Calculated properties

The V_Co–Br complex in cobalt monosilicide (P213) (Br coordinated by 7 Si and 6 Co) was studied in RPBE on rescaled r2SCAN geometries (remark: not checked against measurements; the small cell strains the interstitial, raising its energy), where its interstitial Br–vacancy binding energy without zero-point correction (positive = attractive) equals 3.85 eV and its trapping energy of interstitial bromine at the vacancy (positive if trapping is favourable, including r2SCAN zero-point energy) equals 3.87 eV.